Calculated properties

magnetoplumbite-type strontium hexagallate by r2SCAN => hole mass (in the ab plane) 2.0 m_e
K₄SnO₃ in Pbca by r2SCAN => hole mass (along c) 1.2 m_e, hole mass (along a) 2.5 m_e, hole mass (along b) 8.2 m_e
ordered Rb₃OBr₀.₅Cl₀.₅ in Cmmm by r2SCAN+rVV10 => hole mass (along a) 0.72 m_e, hole mass (along b) 3.7 m_e, hole mass (along c) 4.5 m_e
RbKAgH₃ in P2₁/m by r2SCAN => hole mass (at 7° from the normal to the bc plane) 1.3 m_e, hole mass (along b) 8.5 m_e, hole mass (at 7° from c) 14 m_e
C₁₆H₁₆Ag₂F₆N₂O₆S₄ in P1̄ by r2SCAN+rVV10 => hole mass (at 9° from a) 4.9 m_e, hole mass (at 8° from b) 7.4 m_e, hole mass (at 4° from the normal to the ab plane) 42 m_e
ordered ZnSn₀.₅Ge₀.₅As₂ in I4̄ by r2SCAN => hole mass (in the ab plane) 0.38 m_e, hole mass (along c) 0.37 m_e
RaIrF₆ in R3̄m by r2SCAN => hole mass (in the ab plane) 14 m_e, hole mass (along c) 15 m_e
PdH6C4O4 in P21/m by r2SCAN+rVV10 => hole mass (along b) 0.36 m_e